Computed values

tetragonal CuGaS2(110)/cubic BaSnO3(110) heterointerface | r²SCAN+rVV10 with HSE06 band edges | Ev(CuGaS2) - Ev(BaSnO3): 2.34 eV | Ec(CuGaS2) - Ec(BaSnO3): 1.94 eV
cubic RbBr(110)/cubic MgAl2O4(110) heterointerface | r²SCAN+rVV10 with HSE06 band edges | Ev(RbBr) - Ev(MgAl2O4): 0.495 eV | Ec(RbBr) - Ec(MgAl2O4): -1.41 eV
cubic Yb(111)/fcc Cu(111) junction | r²SCAN+rVV10 | work of separation W_sep: 2.48 J/m2 | closest atomic contact across the interface: 2.69 Å | contact potential Vc: -2.16 eV
β-Li3Sb(110)/TiO2(110) (P4_2/mnm) heterointerface | r²SCAN+rVV10 with HSE06 band edges | Ev(Li3Sb) - Ev(TiO2): 3.20 eV | Ec(Li3Sb) - Ec(TiO2): 0.849 eV
trigonal Co2AlSi2(0001)/hexagonal Si3N4(0001) interface | r²SCAN+rVV10 with HSE06 band edges (remark: this method failed a lab check: a barrier's change between two metals on one substrate) | Schottky barrier to the conduction band: 3.90 eV | Schottky barrier to the valence band: 1.89 eV
cubic InAs(110)/cubic Bi4Si3O12(110) heterointerface | r²SCAN+rVV10 with HSE06 band edges | Ev(InAs) - Ev(Bi4Si3O12): 2.60 eV | Ec(InAs) - Ec(Bi4Si3O12): -1.95 eV
film of Pt(111) on BaF2(110) | r²SCAN+rVV10 (remark: this method failed a lab check: a work of adhesion's change between two substrates) | work of separation W_sep: 0.480 J/m2 | work of adhesion (lesser of the work of separation and twice the metal surface energy): 0.483 J/m2 | wetting angle θ: 140 degrees
hexagonal WS2(0001)/rhombohedral MgTiO3(01-12) heterointerface, fit 2 | r²SCAN+rVV10 with HSE06 band edges | Ev(WS2) - Ev(MgTiO3): 2.29 eV | Ec(WS2) - Ec(MgTiO3): -1.47 eV
Ag2SiTe3 [Imm2] | r²SCAN+rVV10 | enthalpy of formation: -0.04 eV/atom
Pm-3m Ti3AlN(110) on F-43m ZnSe(110) | r²SCAN+rVV10 with HSE06 band edges (remark: this method failed a lab check: a barrier's change between two metals on one substrate) | Schottky barrier to the conduction band: 0.848 eV | Schottky barrier to the valence band: 1.49 eV
Fm-3m ZrO2(110) on P-3m1 SrMg2As2(10-11) | r²SCAN+rVV10 with HSE06 band edges | Ev(ZrO2) - Ev(SrMg2As2): -3.60 eV | Ec(ZrO2) - Ec(SrMg2As2): -0.459 eV
matlockite-type PbBrF(001)/orthorhombic LaAsTe(101) junction | r²SCAN+rVV10 | work of separation W_sep: 0.406 J/m2 | closest atomic contact across the interface: 3.01 Å | dipole-induced potential shift at the interface: 0.441 eV
monoclinic As2Te3(100)/rhombohedral RbDyS2(11-20) heterointerface, fit 2 | r²SCAN+rVV10 with HSE06 band edges (remark: 4f levels left out) | Ev(As2Te3) - Ev(RbDyS2): 0.753 eV | Ec(As2Te3) - Ec(RbDyS2): -1.72 eV
palmierite-type Ba3Nb2O8 [R-3m] | HSE06 hybrid DFT | computed smallest valence-to-conduction band separation at the same k-point: 6.22 eV
bilayer with MoSTe on top of MoSe2 | r²SCAN+rVV10 | Eb: 17.9 meV Å⁻² | d_int: 3.73 Å | interface dipole (ID): -0.118 eV
interface between Al0.5La0.5O1.29N0.14 and 4H-SiC | r²SCAN with hybrid band edges (remark: a learned potential made the glass) | ΔEv (barrier for holes): 1.39 eV
tetragonal MgF2(110)/cubic Ge(100) heterointerface, fit 2 | r²SCAN+rVV10 with HSE06 band edges | Ev(MgF2) - Ev(Ge): -6.56 eV | Ec(MgF2) - Ec(Ge): 2.41 eV
hexagonal WN(0001)/orthorhombic perovskite GdGaO3(100) interface | r²SCAN+rVV10 with HSE06 band edges (remark: this method failed a lab check: a barrier's change between two metals on one substrate; 4f levels left out) | Schottky barrier to the conduction band: 1.90 eV | Schottky barrier to the valence band: 3.92 eV
cubic antiperovskite Na3OCl(110)/tetragonal InGaSb2(100) [zincblende (110)] heterointerface, fit 2 | r²SCAN+rVV10 with HSE06 band edges | Ev(Na3OCl) - Ev(InGaSb2): -3.18 eV | Ec(Na3OCl) - Ec(InGaSb2): 0.369 eV
Fm-3m NaF(100) on Fm-3m CaSe(100) | r²SCAN+rVV10 with HSE06 band edges | Ev(NaF) - Ev(CaSe): -4.90 eV | Ec(NaF) - Ec(CaSe): 1.09 eV
tetragonal PtS(110)/tetragonal CuBSe2(101) junction | r²SCAN+rVV10 | work of separation W_sep: 1.48 J/m2 | closest atomic contact across the interface: 2.20 Å | dipole-induced potential shift at the interface: 0.762 eV
lorándite TlAsS2(001)/B1 MgO(100) junction | r²SCAN+rVV10 | work of separation W_sep: 0.391 J/m2 | closest atomic contact across the interface: 2.84 Å | dipole-induced potential shift at the interface: -0.000858 eV
monolayer MoSSe (S side down) on TiN(100) | r²SCAN+rVV10 | work per unit area to rigidly separate the interface: 0.789 J/m2 | interlayer spacing at the contact: 2.89 Å | contact work function: 2.87 eV | vacuum level (VL) shift due to the added sheet: 0.975 eV
rhombohedral LaAlO3(10-14)/tetragonal CdZnTe2(100) [zincblende (110)] heterointerface | r²SCAN+rVV10 with HSE06 band edges | Ev(LaAlO3) - Ev(CdZnTe2): -2.91 eV | Ec(LaAlO3) - Ec(CdZnTe2): 0.808 eV